| Formula | Space group | Method | Volume [Å³/atom] |
|---|---|---|---|
| Na2HfSeO6 | R-3 | MACE-MPA-0 (machine-learned potential) | 11.4 |
| In₂BiSb | P4̄m2 | DFT (LDA) | 34.8 |